DFT results

| Compound | System | Theory | Remark | Alloy formation energy referenced to the corresponding SnTe2 and SnSe2 sheets [meV per atom] |
|---|---|---|---|---|
| SnTeSe | sheet | PBE | doubtful: the cell and its end members may not have kept one structure | 8.814 |